At the r²SCAN+rVV10 level, the reaction N-SiH2Me* + NH3 → N-SiHMe(NH2)* + H2 (co-reactant's ligand exchange; following N-H* + SiH3Me → N-SiH2Me* + H2; the grafted Si is bonded to one NH of the surface) on β-Si3N4(0001) (NH2: 6.0/nm², NH: 6.0/nm²) (cell area 1.50 nm²) shows a highest occupied level of the slab (before the step, relative to vacuum) of -4.44 eV, a lowest unoccupied level of the slab (before the step, relative to vacuum) of -0.59 eV and a change in the cell's outward dipole (at the transition state, from the surface before the step) of -0.47 e Å.